Simulation summary

Formula & Symmetry & System & Method & Remark & ΔEf [eV atom⁻¹] & experimental value \\
\hline
Hf4ZnSn & P4/nmm, No. 129 & 2 + 2 superlattice & DFT-LDA & - & -0.21 & - \\
Hf2B & R-3m & - & DFT (PBEsol) & - & -0.52 & - \\
LaPdGa2Si & Imm2 & - & DFT (PBEsol) & - & -0.78 & - \\
KNaPo & P4/nmm, No. 129 & - & r2SCAN meta-GGA & - & -1.07 & - \\
Pt4CoNi & P4/mmm, No. 123 & 1 + 1 superlattice & r2SCAN meta-GGA & - & -0.14 & - \\
A15 Mo3Pt & - & - & PET-MAD-S 1.6 (machine-learned potential) & - & -0.11 & - \\
ordered ZnInAsSe0.5S0.5 & Pm, No. 6 & 1 + 1 superlattice & DFT (PBEsol) & - & -0.39 & - \\
V2RuPt & Pmmm, No. 47 & 2 + 2 superlattice & r2SCAN meta-GGA & - & -0.38 & - \\
Nb4C3 & R-3m, No. 166 & - & PET-OMat-S (machine-learned potential) & - & -0.55 & - \\
Fe2MnPt2Ni & P4mm & - & MACE-MPA-0 (machine-learned potential) & not the ground state & -0.17 & - \\
MoNi3 & P63/mmc, No. 194 & - & SevenNet-l3i5 (machine-learned potential) & - & -0.09 & - \\
Cu2GeSSe2 & Cmc21, No. 36 & - & DFT (PBEsol) & - & -0.25 & - \\
FeReAu2Ga4 & Pmm2, No. 25 & 1 + 1 superlattice & HSE06 hybrid DFT & doubtful: it includes the strain energy of another functional's geometry & 0.00 & - \\
Hf4ZrTiN2 & Cmmm & 2 + 2 superlattice & r2SCAN meta-GGA & - & -0.97 & - \\
TaNbCo3Ru & P2/c, No. 13 & 2 + 2 superlattice & PET-OMat-S (machine-learned potential) & - & -0.16 & - \\
ordered ZrTe0.5Se0.5 & Pmc21, No. 26 & - & r2SCAN meta-GGA & - & -1.20 & - \\
D023 titanium trialuminide & I4/mmm, No. 139 & - & PET-OMat-S (machine-learned potential) & - & -0.39 & TiAl3 (γ, I4/mmm): formation enthalpy = -142.3 kJ/mol \\
CdSiAsP & P-4, No. 81 & 2 + 2 superlattice & vdW-DF-C09 & doubtful: it includes the strain energy of another functional's geometry & -0.12 & - \\
ordered Ba0.5Ca0.5O2 & Cmmm, No. 65 & 1 + 1 superlattice & DFT (PBEsol) & - & -1.83 & - \\
GdZn2SiGe & P4/mmm, No. 123 & 1 + 1 superlattice & r2SCAN meta-GGA & doubtful: it includes the strain energy of another functional's geometry & -0.38 & - \\
HfScNb2 & Cmm2, No. 35 & - & vdW-DF2 & - & 0.10 & - \\
ScNiGa & Imma, No. 74 & - & SevenNet-l3i5 (machine-learned potential) & - & -0.60 & - \\
ordered TaSi0.5Ge1.5 & Amm2, No. 38 & - & PET-MAD-S 1.6 (machine-learned potential) & - & -0.14 & - \\
In2Ga2P2AsSb & C2 & 1 + 1 superlattice & DFT (PBEsol) & - & -0.19 & - \\